Computed values

crystal	system	method	remark	result
amorphous InGaZnO4 (cooled at 270 K/ps)	O atom (bonded to 2 Ga and 1 Zn at 1.88 to 2.00 Å), defect-free, quenched sample 7	HSE06 on r2SCAN geometries	such values missed their lab check; a learned potential made the glass	¹⁷O QCC (C_Q) 5.10 MHz
CH2/α-quartz SiO2(0001), geminal silanol density 9.7 nm⁻²	molecular adsorbate, areal density 0.70 nm⁻²	ωB97M-V//r2SCAN+rVV10	the same calculation in r2SCAN+rVV10 missed its lab check; at best metastable, as a reacted form is lower in r2SCAN+rVV10	adsorption energy, defined as E(adsorbate/surface) − E(surface) − E(free adsorbate) -1.02 eV
polar orthorhombic (Pca21) HfO2	(011)-oriented film under -1% epitaxial (biaxial) strain, coherent switching in which polar and spacer layers interchange	DFT (LDA)	the same calculation in r2SCAN+rVV10 missed its lab check; real films switch at far lower fields	theoretical intrinsic coercivity from the steepest slope of the polarization-reversal path, forward 18.7 MV/cm; intrinsic coercive field from the maximum slope of the switching path, backward 18.7 MV/cm